{"formula": "Ru2Al3", "sg": "I4/mmm", "xc": "DFT-r2SCAN", "mean Bader charge of Ru [e]": -2.96, "mean Bader charge of Al [e]": 1.97}